4H-SiC in P63mc, W on Si's site, 4H polytype, quasi-cubic (k) Si site, charge +2, no free-carrier scattering, 1e20 defects/cm³ by r²SCAN + T-matrix and Boltzmann transport (remark: this method missed its lab check on dopants that give free carriers; the defect's scattering is probably a little low) => ⟨τph-def⁻¹⟩ at 2 THz (IFC perturbation only) 0.18 ns⁻¹, ⟨τph-def⁻¹⟩ at 3 THz (IFC perturbation only) 0.90 ns⁻¹, ⟨τph-def⁻¹⟩ at 4 THz (IFC perturbation only) 2.9 ns⁻¹, ⟨τph-def⁻¹⟩ at 6 THz (IFC perturbation only) 16 ns⁻¹, ⟨τph-def⁻¹⟩ at 8 THz (IFC perturbation only) 55 ns⁻¹, ⟨τph-def⁻¹⟩ at 12 THz (IFC perturbation only) 45 ns⁻¹